Task: estimate the r2SCAN with semicore states result for a Ga atom (bonded to 4 O at 1.81 to 1.87 Å) in a-InGaZnO4 (low density, 5.53 g/cc) (sample 3, generated by quenching, no defect introduced) (remark: such values missed their lab check; a learned potential made the glass).
Answer: quadrupole coupling C_Q of ⁷¹Ga 18.7 MHz